Calculations on a free-standing (111) film of 5 cation layers cut from polar orthorhombic (Pca21) ZrO2 (polar axis c, with 3 H2O taken up on each face and 1 × (H⁺ taken off on the positive face and H⁺ added on the negative face) per 46 Å² cell) with r2SCAN+rVV10 (remark: not checked against measurements) yield a mid-film polar off-centering as a proportion of bulk, measured along the bulk off-centering direction of 107 %, an absolute in-plane polar displacement of the cations with respect to the anions at mid-film of 0.249 angstrom and a mid-slab polar offset of cations from anions in the direction of the positive surface of 0.183 angstrom. Calculations on a free-standing Hf₀.₅Zr₀.₅O₂ slab (parent phase: polar orthorhombic Pca21, orientation: (011), cation layers: 8) (adsorbed NH₂⁻/H⁺ pairs at 1 per 37 Å² (anion on the positive face, cation on the negative), alternately stacked Hf and Zr planes, polar direction parallel to c) with r2SCAN+rVV10 (remark: not checked against measurements) yield a mid-film polar off-centering as a proportion of bulk, measured along the bulk off-centering direction of 106 %, an absolute in-plane polar displacement of the cations with respect to the anions at mid-film of 0.216 angstrom and a mid-slab polar offset of cations from anions in the direction of the positive surface of 0.218 angstrom. With r2SCAN+rVV10, we obtain for a free-standing HfO₂ slab (parent phase: polar orthorhombic Pca21, orientation: (111), cation layers: 5) (polar along c, both faces bare) (remark: not checked against measurements) a mid-film polar off-centering as a proportion of bulk, measured along the bulk off-centering direction of 76 %, an absolute in-plane polar displacement of the cations with respect to the anions at mid-film of 0.220 angstrom and a mid-slab polar offset of cations from anions in the direction of the positive surface of 0.068 angstrom. Calculations on a free-standing (10-10) film of 3 cation layers cut from wurtzite (P63mc) AlN (bare) with r2SCAN+rVV10 (remark: not checked against measurements; it may have no barrier to the lower form; only metastable) yield a mid-film polar off-centering as a proportion of bulk, measured along the bulk off-centering direction of 107 %, an absolute in-plane polar displacement of the cations with respect to the anions at mid-film of 0.631 angstrom and an out-of-plane cation–anion polar displacement magnitude δ_⊥ at the film center of 0.000 angstrom. With r2SCAN+rVV10, we obtain for a (112̄0) slab in vacuum with 10 cation layers cleaved from bulk wurtzite GaN (space group P6_3mc) (HCl coverage of 1 per 29 Å² on each side) (remark: not checked against measurements) a mid-film polar off-centering as a proportion of bulk, measured along the bulk off-centering direction of 100 %, an absolute in-plane polar displacement of the cations with respect to the anions at mid-film of 0.640 angstrom and an out-of-plane cation–anion polar displacement magnitude δ_⊥ at the film center of 0.000 angstrom. Calculations on a (101̄0) slab in vacuum with 6 cation layers cleaved from bulk wurtzite ZnO (space group P6_3mc) (2×1 supercell, 1 H₂O adsorbed on each surface per 34 Å² cell) with r2SCAN+rVV10 (remark: not checked against measurements) yield a mid-film polar off-centering as a proportion of bulk, measured along the bulk off-centering direction of 100 %, an absolute in-plane polar displacement of the cations with respect to the anions at mid-film of 0.626 angstrom and an out-of-plane cation–anion polar displacement magnitude δ_⊥ at the film center of 0.001 angstrom.